First-principles data

Calculations on negative charge carriers (e⁻) in BaAgRhF6 in P312, trigonal with HSE06 + SOC yield a 900 K Seebeck coefficient when doped to 1e+18 carriers per cubic centimeter of -831 uV/K, a 900 K Seebeck coefficient when doped to 1e+19 carriers per cubic centimeter of -632 uV/K, a 900 K Seebeck coefficient when doped to 1e+20 carriers per cubic centimeter of -434 uV/K and a 900 K Seebeck coefficient when doped to 1e+21 carriers per cubic centimeter of -234 uV/K.
With r2SCAN + SOC, we obtain for electrons in LaSeF in P63/mmc a 900 K Seebeck coefficient when doped to 1e+18 carriers per cubic centimeter of -543 uV/K, a 900 K Seebeck coefficient when doped to 1e+19 carriers per cubic centimeter of -347 uV/K, a 900 K Seebeck coefficient when doped to 1e+20 carriers per cubic centimeter of -167 uV/K and a 900 K Seebeck coefficient when doped to 1e+21 carriers per cubic centimeter of -70 uV/K.
With r2SCAN + SOC, we obtain for mobile holes (h⁺) in Ga2TeSe2 in I41md, tetragonal a 900 K Seebeck coefficient when doped to 1e+18 carriers per cubic centimeter of 678 uV/K, a 900 K Seebeck coefficient when doped to 1e+19 carriers per cubic centimeter of 480 uV/K, a 900 K Seebeck coefficient when doped to 1e+20 carriers per cubic centimeter of 292 uV/K and a 900 K Seebeck coefficient when doped to 1e+21 carriers per cubic centimeter of 140 uV/K.
With r2SCAN + SOC, we obtain for mobile holes (h⁺) in chalcopyrite AgInS2 (remark: The undoped crystal's own electrons and holes change the coefficient by 10 μV/K or more up to 10¹⁸ per cm³ at 900 K, and the second set's often at heavier doping and lower temperature too. Those values hang on the gap, and on giving electrons and holes the same relaxation time. r2SCAN usually makes a gap too narrow. HSE06 gives these bands a gap of 1.48 eV) a 900 K Seebeck coefficient when doped to 1e+18 carriers per cubic centimeter of 294 uV/K, a 900 K Seebeck coefficient when doped to 1e+19 carriers per cubic centimeter of 528 uV/K, a 900 K Seebeck coefficient when doped to 1e+20 carriers per cubic centimeter of 341 uV/K and a 900 K Seebeck coefficient when doped to 1e+21 carriers per cubic centimeter of 170 uV/K.
With r2SCAN + SOC, we obtain for mobile holes (h⁺) in tetragonal YNbO4 in I41/a, tetragonal a 900 K Seebeck coefficient when doped to 1e+18 carriers per cubic centimeter of 846 uV/K, a 900 K Seebeck coefficient when doped to 1e+19 carriers per cubic centimeter of 648 uV/K, a 900 K Seebeck coefficient when doped to 1e+20 carriers per cubic centimeter of 449 uV/K and a 900 K Seebeck coefficient when doped to 1e+21 carriers per cubic centimeter of 251 uV/K.
With r2SCAN + SOC, we obtain for electrons in KMgBi in P4/nmm (remark: The undoped crystal's own electrons and holes change the coefficient by 10 μV/K or more up to 10¹⁸ per cm³ at 900 K, and the second set's often at heavier doping and lower temperature too. Those values hang on the gap, and on giving electrons and holes the same relaxation time. r2SCAN usually makes a gap too narrow. HSE06 gives these bands a gap of 0.46 eV) a 900 K Seebeck coefficient when doped to 1e+18 carriers per cubic centimeter of -239 uV/K, a 900 K Seebeck coefficient when doped to 1e+19 carriers per cubic centimeter of -162 uV/K and a 900 K Seebeck coefficient when doped to 1e+20 carriers per cubic centimeter of -92 uV/K.
With r2SCAN + SOC, we obtain for negative charge carriers (e⁻) in Zn4InGaO7 in P63/mmc, hexagonal a 900 K Seebeck coefficient when doped to 1e+18 carriers per cubic centimeter of -424 uV/K, a 900 K Seebeck coefficient when doped to 1e+19 carriers per cubic centimeter of -229 uV/K and a 900 K Seebeck coefficient when doped to 1e+20 carriers per cubic centimeter of -84 uV/K.
With r2SCAN + SOC, we obtain for holes in rock-salt PbTe in Fm-3m (remark: The undoped crystal's own electrons and holes change the coefficient by 10 μV/K or more up to 10¹⁸ per cm³ at 300 K, up to 10¹⁹ at 600 K and up to 10²⁰ at 900 K, and the second set's often at heavier doping and lower temperature too. Those values hang on the gap, and on giving electrons and holes the same relaxation time. r2SCAN usually makes a gap too narrow. HSE06 gives these bands a gap of 0.20 eV) a 900 K Seebeck coefficient when doped to 1e+18 carriers per cubic centimeter of 7 uV/K, a 900 K Seebeck coefficient when doped to 1e+19 carriers per cubic centimeter of 81 uV/K, a 900 K Seebeck coefficient when doped to 1e+20 carriers per cubic centimeter of 269 uV/K and a 900 K Seebeck coefficient when doped to 1e+21 carriers per cubic centimeter of 147 uV/K.
With r2SCAN + SOC, we obtain for negative charge carriers (e⁻) in Pd5InP in P4/mmm, tetragonal (remark: The undoped crystal's own electrons and holes change the coefficient by 10 μV/K or more up to 10²¹ per cm³ at 300 K, up to 10²¹ at 600 K and up to 10²¹ at 900 K, and the second set's often at heavier doping and lower temperature too. Those values hang on the overlap, and on giving electrons and holes the same relaxation time. r2SCAN can close a real gap) a 900 K Seebeck coefficient when doped to 1e+18 carriers per cubic centimeter of -5 uV/K, a 900 K Seebeck coefficient when doped to 1e+19 carriers per cubic centimeter of -5 uV/K, a 900 K Seebeck coefficient when doped to 1e+20 carriers per cubic centimeter of -5 uV/K and a 900 K Seebeck coefficient when doped to 1e+21 carriers per cubic centimeter of -10 uV/K.
With r2SCAN + SOC, we obtain for negative charge carriers (e⁻) in AgAsF6 in R-3, rhombohedral a 900 K Seebeck coefficient when doped to 1e+18 carriers per cubic centimeter of -577 uV/K, a 900 K Seebeck coefficient when doped to 1e+19 carriers per cubic centimeter of -380 uV/K and a 900 K Seebeck coefficient when doped to 1e+20 carriers per cubic centimeter of -192 uV/K.
With r2SCAN + SOC, we obtain for mobile holes (h⁺) in K2SrCr2O8 in R-3m, rhombohedral a 900 K Seebeck coefficient when doped to 1e+18 carriers per cubic centimeter of 823 uV/K, a 900 K Seebeck coefficient when doped to 1e+19 carriers per cubic centimeter of 625 uV/K, a 900 K Seebeck coefficient when doped to 1e+20 carriers per cubic centimeter of 427 uV/K and a 900 K Seebeck coefficient when doped to 1e+21 carriers per cubic centimeter of 234 uV/K.
With HSE06 + SOC, we obtain for mobile holes (h⁺) in Zn2AlO2N in Cmc21, orthorhombic a 900 K Seebeck coefficient when doped to 1e+18 carriers per cubic centimeter of 816 uV/K, a 900 K Seebeck coefficient when doped to 1e+19 carriers per cubic centimeter of 618 uV/K, a 900 K Seebeck coefficient when doped to 1e+20 carriers per cubic centimeter of 421 uV/K and a 900 K Seebeck coefficient when doped to 1e+21 carriers per cubic centimeter of 240 uV/K.
With HSE06 + SOC, we obtain for negative charge carriers (e⁻) in SrZn2P2 in P-3m1, trigonal a 900 K Seebeck coefficient when doped to 1e+18 carriers per cubic centimeter of -674 uV/K, a 900 K Seebeck coefficient when doped to 1e+19 carriers per cubic centimeter of -476 uV/K, a 900 K Seebeck coefficient when doped to 1e+20 carriers per cubic centimeter of -282 uV/K and a 900 K Seebeck coefficient when doped to 1e+21 carriers per cubic centimeter of -116 uV/K.
With HSE06 + SOC, we obtain for mobile holes (h⁺) in MgHg2Se2S in Cmc21, orthorhombic a 900 K Seebeck coefficient when doped to 1e+18 carriers per cubic centimeter of 687 uV/K, a 900 K Seebeck coefficient when doped to 1e+19 carriers per cubic centimeter of 492 uV/K, a 900 K Seebeck coefficient when doped to 1e+20 carriers per cubic centimeter of 300 uV/K and a 900 K Seebeck coefficient when doped to 1e+21 carriers per cubic centimeter of 138 uV/K.
With r2SCAN + SOC, we obtain for holes in SrGa2O4 in P21/c (remark: The holes are so heavy that they may hop rather than move in bands, which the calculation assumes) a 900 K Seebeck coefficient when doped to 1e+18 carriers per cubic centimeter of 768 uV/K, a 900 K Seebeck coefficient when doped to 1e+19 carriers per cubic centimeter of 569 uV/K, a 900 K Seebeck coefficient when doped to 1e+20 carriers per cubic centimeter of 370 uV/K and a 900 K Seebeck coefficient when doped to 1e+21 carriers per cubic centimeter of 167 uV/K.
With r2SCAN + SOC, we obtain for electrons in Ba2(C3O3N3)(OCN) in P-1 a 900 K Seebeck coefficient when doped to 1e+18 carriers per cubic centimeter of -717 uV/K, a 900 K Seebeck coefficient when doped to 1e+19 carriers per cubic centimeter of -518 uV/K, a 900 K Seebeck coefficient when doped to 1e+20 carriers per cubic centimeter of -320 uV/K and a 900 K Seebeck coefficient when doped to 1e+21 carriers per cubic centimeter of -122 uV/K.
Calculations on negative charge carriers (e⁻) in TiSb2 in I4/mcm, tetragonal with r2SCAN + SOC (remark: The undoped crystal's own electrons and holes change the coefficient by 10 μV/K or more up to 10²¹ per cm³ at 300 K, up to 10²¹ at 600 K and up to 10²¹ at 900 K, and the second set's often at heavier doping and lower temperature too. Those values hang on the overlap, and on giving electrons and holes the same relaxation time. HSE06 gives these bands no gap) yield a 900 K Seebeck coefficient when doped to 1e+18 carriers per cubic centimeter of -14 uV/K, a 900 K Seebeck coefficient when doped to 1e+19 carriers per cubic centimeter of -15 uV/K, a 900 K Seebeck coefficient when doped to 1e+20 carriers per cubic centimeter of -20 uV/K and a 900 K Seebeck coefficient when doped to 1e+21 carriers per cubic centimeter of -56 uV/K.
Calculations on electrons in Zn3BeO4 in Pmn21 with r2SCAN + SOC yield a 900 K Seebeck coefficient when doped to 1e+18 carriers per cubic centimeter of -483 uV/K, a 900 K Seebeck coefficient when doped to 1e+19 carriers per cubic centimeter of -288 uV/K and a 900 K Seebeck coefficient when doped to 1e+20 carriers per cubic centimeter of -119 uV/K.
Calculations on electrons in Ba2ZnBiAs in P21/m with r2SCAN + SOC (remark: The undoped crystal's own electrons and holes change the coefficient by 10 μV/K or more up to 10¹⁹ per cm³ at 600 K and up to 10²⁰ at 900 K, and the second set's often at heavier doping and lower temperature too. Those values, of which some even have their sign reversed, hang on the gap, and on giving electrons and holes the same relaxation time. r2SCAN usually makes a gap too narrow. HSE06 gives these bands a gap of 0.57 eV) yield a 900 K Seebeck coefficient when doped to 1e+18 carriers per cubic centimeter of 68 uV/K, a 900 K Seebeck coefficient when doped to 1e+19 carriers per cubic centimeter of -95 uV/K, a 900 K Seebeck coefficient when doped to 1e+20 carriers per cubic centimeter of -299 uV/K and a 900 K Seebeck coefficient when doped to 1e+21 carriers per cubic centimeter of -132 uV/K.
Calculations on negative charge carriers (e⁻) in In2TeSe2 in I41md, tetragonal with r2SCAN + SOC yield a 900 K Seebeck coefficient when doped to 1e+18 carriers per cubic centimeter of -457 uV/K, a 900 K Seebeck coefficient when doped to 1e+19 carriers per cubic centimeter of -268 uV/K and a 900 K Seebeck coefficient when doped to 1e+20 carriers per cubic centimeter of -138 uV/K.
With HSE06 + SOC, we obtain for negative charge carriers (e⁻) in In2SbP in I-42d, tetragonal a 900 K Seebeck coefficient when doped to 1e+18 carriers per cubic centimeter of -276 uV/K and a 900 K Seebeck coefficient when doped to 1e+19 carriers per cubic centimeter of -124 uV/K.
With r2SCAN + SOC, we obtain for mobile holes (h⁺) in RbLaS2 in R-3m, rhombohedral a 900 K Seebeck coefficient when doped to 1e+18 carriers per cubic centimeter of 859 uV/K, a 900 K Seebeck coefficient when doped to 1e+19 carriers per cubic centimeter of 660 uV/K, a 900 K Seebeck coefficient when doped to 1e+20 carriers per cubic centimeter of 463 uV/K and a 900 K Seebeck coefficient when doped to 1e+21 carriers per cubic centimeter of 270 uV/K.
Calculations on holes in ZrRu3C in Pm-3m with HSE06 + SOC yield a 900 K Seebeck coefficient when doped to 1e+18 carriers per cubic centimeter of 1 uV/K, a 900 K Seebeck coefficient when doped to 1e+19 carriers per cubic centimeter of 1 uV/K, a 900 K Seebeck coefficient when doped to 1e+20 carriers per cubic centimeter of 1 uV/K and a 900 K Seebeck coefficient when doped to 1e+21 carriers per cubic centimeter of 2 uV/K.
With r2SCAN + SOC, we obtain for mobile holes (h⁺) in YBiO3 in C2/m, monoclinic a 900 K Seebeck coefficient when doped to 1e+18 carriers per cubic centimeter of 765 uV/K, a 900 K Seebeck coefficient when doped to 1e+19 carriers per cubic centimeter of 566 uV/K, a 900 K Seebeck coefficient when doped to 1e+20 carriers per cubic centimeter of 368 uV/K and a 900 K Seebeck coefficient when doped to 1e+21 carriers per cubic centimeter of 173 uV/K.